pyrochlore Ca₂Ru₂O₇, rhenium at the ruthenium position (Re_Ru), sublattice concentration 1/8 | r2SCAN (remark: doubtful: the cells may be in different spin or electronic states, so their differences needn't come from the stated change) | lattice constant a 10.21 Å | mean distance from the doped site to its 6 nearest neighbours 1.874 Å | change in volume per atom 1.466 %
SbSe₂ (P-3m1, trigonal), two-dimensional crystal, number of layers: 2 | vdW-DF2 | calculated band gap 0.0 eV
Co₃Pt₂Pd₂Ni (P-4m2, tetragonal) | PBEsol+DMFT | largest lasting moment of a d shell in the paramagnet 1.772 μB | largest instantaneous moment of a d shell 1.966 μB
La2PdSi3 (Fmmm), Ca substituting for La (next to 4 Pd and 8 Si), 1 in 8 | HSE06 | substitution energy 0.8 eV
Hf2ZrTaFe8 (P3m1), Y substituting for Hf (next to 12 Fe, 3 Hf and 1 Ta), 16.7% Y | r2SCAN | density of states within about 0.4 eV of the Fermi level 0.586 states/eV per atom | spin polarisation near the Fermi level 7.69 % | net spin moment of the cell 45.21 μB | largest spin moment on one atom 2.586 μB
CdZn₄Se₂Te₃ (Cm, monoclinic), antimony at the tellurium position (Sb_Te) (next to 3 Cd and 1 Zn), sublattice concentration 1/9 | r2SCAN+rVV10 (remark: doubtful: it includes the strain energy of another functional's geometry) | substitution energy 1.5 eV
In₃GaScAlP₆ (C2, monoclinic) | rSCAN | mean electron mass 0.42 electron masses
Ba₃SrZn₃F₁₄ (P31m, trigonal) | r2SCAN | energy of formation -3.5 eV per atom
Sr₆Ca₆SnSi₅ (P-6, hexagonal) | GAM | calculated band gap 0.0 eV
SiP, sheet | PBEsol | ionization potential 6.0 eV
LiMnF₄ (P2₁/c, monoclinic), (001) surface plane, 13.1 Å thick layer | r2SCAN | largest spin moment on one atom 3.427 μB
La₂Rh₂In₃ (C2/m, monoclinic) | PBEsol | energy of formation -0.6 eV per atom
ScCo2ZnGe2 (P-3m1), Ni substituting for Co, 1 in 12 | r2SCAN+rVV10 | density of states within about 0.4 eV of the Fermi level 0.607 states/eV per atom
Li₂GeZrSe₄ (P2/m, monoclinic), chlorine at the selenium position (Cl_Se) (next to 1 Ge, 3 Li and 2 Zr), sublattice concentration 1/16 | r2SCAN+SOC (remark: doubtful: it includes the strain energy of another functional's geometry) | substitution energy -0.3 eV
Ti₃Rh₂In₃ (P-62m, hexagonal), neutral titanium on the indium site (Ti_In), 24-site supercell, all Δμ = 0 relative to the elemental phases | r2SCAN | defect formation energy 0.9 eV
In₃Ga₂Al₃N₈ (Cmm2, orthorhombic), neutral interstitial hydrogen (Hᵢ), 32-site supercell, all Δμ = 0 relative to the elemental phases | HSE06 (remark: doubtful: it includes the strain energy of another functional's geometry) | defect formation energy 1.9 eV
ScSi₂TaO₈ (I-4, tetragonal), aluminum at the scandium position (Al_Sc), sublattice concentration 1/4 | HSE06 | calculated widest gap near the Fermi level 5.333 eV | calculated gap between filled and empty levels 5.333 eV
HfZr₂N (Immm, orthorhombic), (010) surface plane, 8.8 Å thick layer | LDA | surface energy 2.1 J/m²
CrRh (P4/mmm, tetragonal), (110) surface plane, 5.5 Å thick layer | LDA | net moment 1.4 μB per atom
Ta3Nb4Mn (P4/mmm) | SevenNet-0 (machine-learned potential) | energy of formation 0.0 eV per atom
beta1-K₂UF₆, (10-10) surface plane, 11.3 Å thick layer | r2SCAN | electron affinity 2.9 eV
Pb4Mg2Ge2SeS7 (Fmm2) | PBEsol | volume 22 Å³ per atom
Zn2Hg3S2Te3 (Cm) | r2SCAN | volume 29 Å³ per atom
Lu₃Ni₂PdPb₃ (P-62m, hexagonal) | PBEsol | energy of formation -0.5 eV per atom